Relaxed structures from a DFT study of one He atom in amorphous Na2Si2O5

They can include metastable forms, forms that only their symmetry keeps from distorting, and reference structures, such as a clean host or a free molecule. Many lattices were held, and may come from another functional. Learned potentials proposed many of the starting structures, and made any amorphous part.

A cell of the film with one added He (1 He, 24 Na, 60 O and 24 Si atoms), relaxed in r2SCAN+rVV10:
109
Lattice="11.2105 -0.1747 -0.1091 -0.1745 11.1245 -0.1094 -0.1014 -0.1019 11.551" pbc="T T T"
Si 7.454 4.888 -0.008
O 6.557 6.352 0.079
Na 9.244 8.064 0.281
Na 0.561 1.403 0.415
Si 2.059 4.432 0.628
O 1.41 10.322 0.606
Na 5.999 2.668 0.691
Na 9.872 3.53 1.099
O 5.956 8.671 1.272
O 1.22 3.34 1.41
O 7.654 4.194 1.407
O 8.551 0.142 1.478
Si 6.33 7.079 1.502
O 2.748 5.497 1.704
Na 3.336 1.585 1.892
O 10.916 8.48 1.868
Si 0.536 9.989 1.982
O 5.243 0.061 2.076
Na 0.661 6.652 2.116
O 11.077 0.053 2.255
O 7.777 7.08 2.256
O 5.197 6.329 2.367
Si 5.433 9.731 2.443
O 4.673 3.682 2.467
Si 4.096 5.14 2.599
Si 9.565 0.591 2.673
O 9.697 2.125 3.014
O 4.133 8.903 3.009
O 1.687 10.004 3.152
Na 8.245 3.858 3.509
O 9.919 6.079 3.499
Na 5.43 1.819 3.558
Na 0.759 2.976 3.648
Si 8.437 6.819 3.731
O 6.497 9.715 3.68
Si 2.798 9.072 3.835
O 2.075 7.617 4.045
O 8.902 10.932 3.96
O 2.854 1.969 4.112
O 3.637 5.468 4.197
O 8.747 8.353 4.255
Na 10.987 8.271 4.353
O 1 5.351 4.531
Si 7.895 9.733 4.496
O 7.587 5.993 4.775
Si 2.341 6.198 4.832
Na 5.766 4.831 4.932
Si 10.604 5.393 4.928
O 6.931 2.749 5.051
O 10.003 3.958 5.184
Na 9.061 1.976 5.288
O 3.174 9.708 5.288
Si 3.202 1.868 5.63
O 4.8 1.427 5.917
O 10.48 6.551 6.007
O 7.617 9.898 6.044
O 0.541 9.727 6.091
Na 5.378 10.355 6.228
Si 1.999 10.259 6.309
O 2.277 0.771 6.444
Si 6.202 2.268 6.388
O 2.582 6.567 6.396
O 3.015 3.272 6.508
Na 9.811 10.537 6.546
Na 8.558 4.755 6.78
Na 8.383 7.699 6.866
O 5.544 3.662 7.072
O 7.019 1.465 7.478
Si 4.042 3.668 7.705
Na -0.021 8.024 7.733
O 2.536 9.839 7.789
Si 2.982 6.51 7.961
O 3.864 5.19 8.227
O 9.391 9.115 8.324
Na 7.357 10.45 8.342
O 3.937 7.738 8.404
O 8.032 6.238 8.544
Na 1.447 0.649 8.581
O 5.083 10.143 8.612
O 10.414 0.466 8.651
O 9.64 4.141 8.781
Si 3.742 9.344 8.763
O 3.892 2.65 8.927
O 1.663 6.477 8.886
Na 5.95 5.828 9.305
Si 10.117 10.163 9.269
Na 5.665 1.289 9.357
Na 8.162 2.477 9.387
Si 9.178 5.531 9.406
Na 10.911 2.539 9.516
O 10.499 6.582 9.629
O 0.491 9.803 9.667
O 1.699 1.935 10.239
Si 0.779 6.508 10.264
O 3.068 9.483 10.269
Si 3.2 2.406 10.444
O 6.644 3.901 10.417
O 7.307 0.43 10.607
Si 1.533 9.346 10.808
O 9.448 10.216 10.789
O 8.819 5.394 11.036
He 3.837 6.734 11.041
O 4.196 1.438 11.212
O 3.161 3.89 11.181
O 1.279 7.776 11.158
Na 5.158 10.596 11.246
O 9.574 1.731 11.261
O 0.908 5.25 11.266
Si 8.685 0.408 11.411

A cell of the film with one added He (1 He, 24 Na, 60 O and 24 Si atoms), relaxed in r2SCAN+rVV10:
109
Lattice="11.2105 -0.1747 -0.1091 -0.1745 11.1245 -0.1094 -0.1014 -0.1019 11.551" pbc="T T T"
Si 7.426 4.891 -0.009
O 6.504 6.342 0.082
Na 9.241 8.061 0.277
Na 0.559 1.408 0.402
Si 2.068 4.434 0.637
O 1.419 10.318 0.608
Na 5.993 2.66 0.705
Na 9.864 3.536 1.089
O 5.957 8.679 1.275
O 1.254 3.322 1.419
O 7.64 4.192 1.4
O 8.544 0.145 1.466
Si 6.316 7.083 1.504
O 2.756 5.503 1.712
Na 3.32 1.587 1.892
O 10.916 8.477 1.853
Si 0.532 9.988 1.976
O 5.257 0.076 2.072
Na 0.677 6.657 2.11
O 11.071 0.053 2.238
O 7.777 7.074 2.234
O 5.194 6.347 2.397
Si 5.432 9.742 2.442
O 4.677 3.695 2.484
Si 4.098 5.151 2.615
Si 9.56 0.592 2.659
O 9.694 2.126 3.001
O 4.119 8.926 2.994
O 1.667 10.003 3.16
Na 8.238 3.854 3.505
O 9.925 6.074 3.484
Na 5.418 1.822 3.563
Na 0.765 2.972 3.648
Si 8.439 6.811 3.71
O 6.488 9.715 3.687
Si 2.791 9.08 3.833
O 8.9 10.929 3.943
O 2.079 7.62 4.048
O 2.854 1.948 4.118
O 3.635 5.472 4.215
O 8.743 8.348 4.233
Na 10.985 8.269 4.345
O 1 5.356 4.536
Si 7.898 9.73 4.485
O 7.594 5.978 4.752
Si 2.338 6.205 4.844
Na 5.768 4.827 4.938
Si 10.6 5.391 4.921
O 6.932 2.74 5.049
O 10.006 3.954 5.182
Na 9.061 1.97 5.278
O 3.175 9.713 5.284
Si 3.205 1.854 5.636
He 5.331 7.676 5.731
O 4.804 1.416 5.921
O 10.466 6.551 5.998
O 7.635 9.894 6.036
O 0.543 9.717 6.087
Na 5.392 10.349 6.221
Si 2.001 10.249 6.311
Si 6.207 2.259 6.387
O 2.569 6.579 6.411
O 2.283 0.761 6.458
O 3.019 3.261 6.508
Na 9.824 10.533 6.543
Na 8.563 4.761 6.782
Na 8.391 7.703 6.86
O 5.551 3.653 7.071
O 7.026 1.458 7.477
Si 4.048 3.661 7.701
Na -0.018 8.013 7.729
O 2.534 9.811 7.787
Si 2.97 6.495 7.976
O 3.871 5.184 8.215
O 9.401 9.11 8.32
Na 7.369 10.447 8.334
O 8.031 6.253 8.54
O 3.917 7.716 8.453
O 10.434 0.457 8.645
Na 1.469 0.64 8.593
O 5.088 10.124 8.592
O 9.637 4.157 8.799
Si 3.744 9.334 8.767
O 3.895 2.647 8.926
O 1.648 6.425 8.893
Na 5.941 5.839 9.303
Si 10.127 10.158 9.266
Na 5.661 1.282 9.353
Na 8.152 2.49 9.393
Si 9.168 5.549 9.416
Na 10.909 2.54 9.494
O 10.495 6.594 9.66
O 0.498 9.792 9.674
O 1.696 1.952 10.236
Si 0.779 6.499 10.28
O 3.08 9.51 10.273
Si 3.198 2.419 10.443
O 6.627 3.902 10.41
O 7.305 0.427 10.594
Si 1.548 9.344 10.811
O 9.449 10.217 10.781
O 8.783 5.421 11.04
O 1.323 7.766 11.149
O 4.189 1.45 11.218
O 9.57 1.732 11.249
O 3.159 3.911 11.17
Na 5.157 10.606 11.249
O 0.891 5.252 11.302
Si 8.683 0.408 11.398

A cell of the film with one added He (1 He, 24 Na, 60 O and 24 Si atoms), relaxed in r2SCAN+rVV10:
109
Lattice="11.2105 -0.1747 -0.1091 -0.1745 11.1245 -0.1094 -0.1014 -0.1019 11.551" pbc="T T T"
Si 7.43 4.898 -0.006
O 6.503 6.344 0.084
Na 9.24 8.073 0.288
Na 0.56 1.409 0.396
Si 2.069 4.435 0.628
O 1.425 10.321 0.612
Na 5.994 2.665 0.701
Na 9.865 3.54 1.091
O 5.954 8.678 1.276
O 1.251 3.327 1.41
O 7.645 4.197 1.403
O 8.553 0.154 1.471
Si 6.312 7.083 1.506
O 2.755 5.504 1.704
Na 3.327 1.584 1.884
O 10.918 8.483 1.857
Si 0.538 9.991 1.98
O 5.249 0.071 2.073
Na 0.671 6.656 2.108
O 11.078 0.058 2.244
O 7.773 7.075 2.236
O 5.192 6.345 2.397
Si 5.429 9.739 2.445
O 4.675 3.693 2.478
Si 4.095 5.149 2.61
Si 9.567 0.598 2.667
O 9.704 2.131 3.011
O 4.121 8.916 2.997
O 1.673 10.001 3.164
Na 8.243 3.857 3.509
O 9.916 6.074 3.49
Na 5.426 1.821 3.558
Na 0.772 2.967 3.639
Si 8.433 6.817 3.713
O 6.488 9.719 3.688
Si 2.793 9.071 3.835
O 8.901 10.934 3.949
O 2.072 7.614 4.045
O 2.867 1.937 4.108
O 3.627 5.465 4.208
O 8.745 8.354 4.228
Na 10.986 8.275 4.342
O 0.992 5.35 4.544
Si 7.898 9.733 4.486
O 7.58 5.994 4.759
Si 2.333 6.199 4.842
Na 5.765 4.822 4.928
Si 10.591 5.396 4.928
O 6.938 2.738 5.046
O 9.987 3.966 5.198
Na 9.066 1.977 5.288
O 3.18 9.697 5.289
Si 3.223 1.845 5.625
O 4.82 1.404 5.913
O 10.467 6.562 5.999
O 7.635 9.889 6.037
O 0.548 9.721 6.09
Na 5.396 10.335 6.224
Si 2.008 10.246 6.313
Si 6.218 2.252 6.385
O 2.57 6.576 6.407
O 2.299 0.758 6.453
O 3.049 3.258 6.485
Na 9.824 10.537 6.541
Na 8.532 4.767 6.79
Na 8.395 7.709 6.859
O 5.566 3.647 7.075
O 7.036 1.451 7.476
He 0.793 4.099 7.58
Si 4.059 3.658 7.693
Na -0.016 8.02 7.726
O 2.541 9.812 7.791
Si 2.982 6.5 7.97
O 3.871 5.18 8.207
O 9.408 9.12 8.322
Na 7.373 10.446 8.341
O 3.94 7.718 8.434
O 8.024 6.269 8.547
O 10.436 0.469 8.645
Na 1.469 0.649 8.584
O 5.091 10.128 8.605
O 9.606 4.156 8.804
Si 3.751 9.331 8.769
O 3.895 2.646 8.918
O 1.666 6.455 8.897
Na 5.938 5.842 9.307
Si 10.133 10.169 9.267
Na 5.661 1.277 9.354
Na 8.145 2.49 9.395
Si 9.159 5.555 9.417
Na 10.899 2.553 9.508
O 10.5 6.586 9.641
O 0.504 9.806 9.676
O 1.696 1.957 10.231
Si 0.78 6.505 10.274
O 3.082 9.489 10.275
Si 3.2 2.419 10.437
O 6.633 3.908 10.414
O 7.308 0.432 10.602
Si 1.548 9.345 10.813
O 9.457 10.229 10.784
O 8.785 5.437 11.045
O 4.19 1.449 11.211
O 3.164 3.91 11.165
O 1.302 7.772 11.158
O 9.572 1.742 11.252
O 0.896 5.251 11.286
Na 5.159 10.602 11.251
Si 8.688 0.417 11.403

A cell of the film with one added He (1 He, 24 Na, 60 O and 24 Si atoms), relaxed in r2SCAN+rVV10:
109
Lattice="11.2105 -0.1747 -0.1091 -0.1745 11.1245 -0.1094 -0.1014 -0.1019 11.551" pbc="T T T"
Si 7.425 4.884 -0.008
O 6.497 6.328 0.089
Na 9.248 8.068 0.29
Na 0.561 1.408 0.404
Si 2.069 4.437 0.632
O 1.426 10.322 0.613
Na 5.994 2.647 0.702
Na 9.866 3.538 1.089
O 5.956 8.669 1.281
O 1.249 3.33 1.414
O 7.642 4.182 1.399
O 8.551 0.153 1.469
Si 6.314 7.073 1.509
O 2.758 5.504 1.708
Na 3.32 1.585 1.89
O 10.922 8.479 1.856
Si 0.538 9.99 1.981
O 5.252 0.066 2.072
Na 0.678 6.654 2.111
O 11.076 0.053 2.244
O 7.778 7.069 2.234
O 5.197 6.337 2.407
Si 5.43 9.734 2.445
O 4.672 3.687 2.478
Si 4.096 5.143 2.614
Si 9.565 0.597 2.664
O 9.703 2.13 3.008
O 4.121 8.915 2.999
O 1.673 10.002 3.165
Na 8.241 3.855 3.505
O 9.921 6.075 3.491
Na 5.418 1.82 3.561
Na 0.766 2.974 3.646
Si 8.437 6.816 3.714
O 6.487 9.716 3.69
Si 2.793 9.072 3.837
O 8.898 10.935 3.947
O 2.076 7.614 4.047
O 2.854 1.949 4.115
O 3.629 5.461 4.213
O 8.745 8.354 4.228
Na 10.985 8.269 4.343
O 0.995 5.352 4.542
Si 7.898 9.733 4.487
O 7.586 5.992 4.76
Si 2.336 6.199 4.844
Na 5.768 4.83 4.931
Si 10.596 5.393 4.928
O 6.93 2.742 5.046
O 9.996 3.959 5.191
Na 9.06 1.974 5.283
O 3.179 9.701 5.29
Si 3.205 1.854 5.633
O 4.805 1.417 5.918
O 10.466 6.556 6.002
O 7.636 9.894 6.038
O 0.544 9.716 6.085
Na 5.392 10.348 6.223
Si 2.002 10.246 6.311
Si 6.206 2.262 6.385
O 2.574 6.578 6.408
O 2.286 0.757 6.453
O 3.016 3.26 6.507
Na 9.828 10.536 6.544
Na 8.557 4.763 6.787
Na 8.394 7.707 6.864
O 5.546 3.656 7.068
O 7.026 1.464 7.476
Si 4.045 3.661 7.7
Na -0.016 8.018 7.727
O 2.532 9.812 7.79
Si 2.974 6.5 7.974
O 3.865 5.183 8.217
O 9.409 9.117 8.322
Na 7.376 10.469 8.331
O 3.928 7.72 8.442
O 8.031 6.25 8.539
O 10.433 0.466 8.643
Na 1.469 0.645 8.589
O 5.085 10.134 8.592
O 9.638 4.156 8.801
Si 3.746 9.336 8.765
O 3.895 2.646 8.924
O 1.651 6.444 8.891
Na 5.944 5.828 9.299
Si 10.131 10.167 9.267
Na 5.662 1.281 9.356
Na 8.154 2.49 9.393
Si 9.168 5.548 9.416
Na 10.909 2.541 9.497
O 10.494 6.595 9.657
O 0.503 9.807 9.679
O 1.697 1.952 10.235
He 7.063 8.542 10.173
Si 0.779 6.507 10.277
O 3.084 9.504 10.274
Si 3.199 2.418 10.442
O 6.63 3.895 10.409
O 7.308 0.439 10.601
Si 1.551 9.349 10.813
O 9.454 10.228 10.783
O 8.78 5.423 11.04
O 4.188 1.447 11.217
O 3.161 3.909 11.168
O 1.315 7.774 11.151
Na 5.16 10.602 11.249
O 9.575 1.741 11.25
O 0.896 5.257 11.294
Si 8.688 0.419 11.402

A cell of the film with one added He (1 He, 24 Na, 60 O and 24 Si atoms), relaxed in r2SCAN+rVV10:
109
Lattice="11.2105 -0.1747 -0.1091 -0.1745 11.1245 -0.1094 -0.1014 -0.1019 11.551" pbc="T T T"
Si 7.441 4.862 0.008
O 6.522 6.313 0.098
Na 9.275 8.037 0.279
Na 0.571 1.377 0.409
Si 2.087 4.406 0.645
O 1.449 10.29 0.629
Na 6.028 2.611 0.716
Na 9.876 3.517 1.098
O 5.979 8.649 1.293
O 1.269 3.296 1.425
O 7.655 4.161 1.417
O 8.574 0.119 1.475
Si 6.335 7.053 1.52
O 2.774 5.476 1.719
Na 3.347 1.572 1.895
O 10.936 8.454 1.867
Si 0.557 9.962 1.994
O 5.285 0.046 2.087
Na 0.688 6.631 2.117
O 11.097 0.029 2.255
O 7.795 7.043 2.251
O 5.212 6.317 2.414
O 4.694 3.664 2.485
Si 5.454 9.712 2.46
Si 4.115 5.119 2.623
Si 9.583 0.564 2.673
O 9.711 2.098 3.015
O 4.138 8.897 3.004
O 1.685 9.971 3.185
Na 8.249 3.826 3.523
O 9.941 6.044 3.501
Na 5.424 1.802 3.57
Na 0.771 2.941 3.653
Si 8.455 6.781 3.728
O 6.507 9.68 3.708
Si 2.813 9.044 3.849
O 8.921 10.897 3.954
O 2.877 1.929 4.12
O 2.1 7.584 4.057
O 3.649 5.432 4.223
O 8.763 8.316 4.252
Na 11.007 8.233 4.356
Si 7.919 9.7 4.502
O 1.013 5.322 4.551
O 7.607 5.948 4.768
Na 5.781 4.797 4.945
Si 10.613 5.357 4.936
Si 2.354 6.168 4.853
O 6.939 2.706 5.057
O 10.015 3.922 5.195
Na 9.065 1.943 5.288
O 3.204 9.67 5.302
Si 3.217 1.824 5.64
He 5.261 7.645 5.669
O 4.814 1.383 5.935
O 10.476 6.513 6.017
O 0.58 9.659 6.116
O 7.663 9.868 6.054
Si 2.031 10.213 6.328
Na 5.424 10.33 6.264
O 2.287 0.727 6.447
Si 6.216 2.229 6.397
O 2.586 6.543 6.42
O 3.027 3.226 6.52
Na 9.862 10.495 6.548
Na 8.59 4.746 6.804
Na 8.408 7.681 6.891
O 5.56 3.624 7.078
O 7.034 1.427 7.489
Si 4.058 3.628 7.711
Na -0.001 7.975 7.738
O 2.585 9.814 7.808
Si 2.986 6.465 7.985
O 3.879 5.15 8.229
O 9.437 9.086 8.338
Na 7.41 10.43 8.36
O 3.937 7.687 8.454
O 10.464 0.436 8.648
Na 1.499 0.631 8.594
O 8.043 6.231 8.566
O 5.133 10.079 8.633
O 9.648 4.134 8.812
Si 3.779 9.302 8.789
O 3.913 2.612 8.936
O 1.664 6.409 8.903
Na 5.952 5.803 9.313
Si 10.164 10.139 9.276
Na 5.679 1.244 9.368
Na 8.16 2.471 9.404
Si 9.182 5.523 9.436
Na 10.924 2.521 9.505
O 10.511 6.567 9.676
O 0.534 9.779 9.689
O 1.715 1.926 10.251
Si 0.797 6.476 10.291
O 3.11 9.468 10.294
O 6.646 3.873 10.426
Si 3.219 2.389 10.456
O 7.331 0.406 10.609
Si 1.576 9.318 10.828
O 9.485 10.205 10.791
O 8.802 5.389 11.06
O 4.21 1.418 11.229
O 3.181 3.881 11.181
O 1.334 7.742 11.164
O 9.591 1.718 11.258
O 0.913 5.225 11.307
Na 5.196 10.566 11.265
Si 8.711 0.39 11.409

A cell of the film with one added He (1 He, 24 Na, 60 O and 24 Si atoms), relaxed in r2SCAN+rVV10:
109
Lattice="11.2105 -0.1747 -0.1091 -0.1745 11.1245 -0.1094 -0.1014 -0.1019 11.551" pbc="T T T"
Si 7.428 4.894 0.009
O 6.489 6.33 0.088
Na 9.275 8.071 0.249
Na 0.557 1.407 0.42
Si 2.067 4.45 0.62
O 1.438 10.347 0.616
Na 6.035 2.626 0.703
Na 9.865 3.559 1.089
O 5.958 8.673 1.268
O 1.222 3.355 1.393
O 7.63 4.184 1.413
O 8.557 0.142 1.453
Si 6.313 7.08 1.507
O 2.768 5.507 1.696
O 10.933 8.483 1.832
Na 3.31 1.623 1.857
Si 0.545 9.996 1.976
O 5.268 0.075 2.056
Na 0.685 6.659 2.077
O 11.075 0.055 2.248
O 7.774 7.072 2.235
O 4.668 3.682 2.439
O 5.201 6.34 2.409
Si 5.438 9.742 2.432
Si 4.104 5.138 2.601
Si 9.56 0.595 2.656
O 9.68 2.13 2.988
O 4.121 8.929 2.975
O 1.665 9.997 3.176
Na 5.37 1.823 3.526
Na 8.215 3.846 3.507
O 9.927 6.078 3.46
Na 0.708 2.99 3.623
Si 8.446 6.822 3.707
O 6.495 9.707 3.676
Si 2.8 9.066 3.825
O 8.897 10.939 3.941
O 2.091 7.602 4.015
O 2.77 1.998 4.06
O 3.64 5.444 4.205
O 8.765 8.36 4.216
Na 11.005 8.253 4.332
O 1.004 5.349 4.492
Si 7.902 9.731 4.478
O 7.61 6.003 4.768
Si 2.343 6.191 4.817
Na 5.784 4.857 4.949
Si 10.611 5.378 4.874
O 6.867 2.717 5.007
O 10.016 3.941 5.143
Na 9.005 1.978 5.271
O 3.187 9.673 5.285
Si 3.105 1.852 5.577
O 4.702 1.403 5.844
O 10.465 6.508 5.983
O 7.647 9.888 6.031
O 0.576 9.608 6.137
Si 6.101 2.242 6.323
Si 2.011 10.216 6.307
Na 5.416 10.405 6.282
O 2.182 0.729 6.354
O 2.552 6.57 6.385
O 2.877 3.218 6.513
Na 9.869 10.511 6.509
Na 8.819 4.915 6.826
Na 8.329 7.75 6.897
O 5.409 3.634 6.971
O 6.891 1.415 7.418
Si 3.943 3.639 7.665
Na -0.057 7.973 7.727
O 2.619 9.916 7.787
He 7.447 3.877 7.949
Si 2.93 6.499 7.957
O 3.791 5.161 8.207
O 9.427 9.135 8.311
Na 7.4 10.479 8.327
O 3.882 7.718 8.431
Na 1.479 0.689 8.539
O 10.439 0.487 8.621
O 8.068 6.289 8.599
O 5.159 10.069 8.635
Si 3.778 9.34 8.774
O 3.861 2.627 8.901
O 9.744 4.236 8.879
O 1.597 6.469 8.865
Na 5.671 1.295 9.348
Na 5.937 5.831 9.304
Si 10.156 10.186 9.25
Na 8.216 2.49 9.423
Na 10.957 2.562 9.527
Si 9.203 5.603 9.492
O 0.529 9.83 9.666
O 10.489 6.691 9.752
O 1.71 1.9 10.26
Si 0.791 6.554 10.292
O 3.11 9.539 10.274
Si 3.204 2.404 10.438
O 6.667 3.903 10.408
O 7.334 0.456 10.579
Si 1.578 9.386 10.808
O 9.481 10.244 10.768
O 3.144 3.904 11.147
O 8.792 5.447 11.102
O 1.377 7.806 11.149
O 4.225 1.463 11.205
Na 5.196 10.602 11.239
O 9.588 1.752 11.254
O 0.91 5.294 11.292
Si 8.707 0.423 11.393
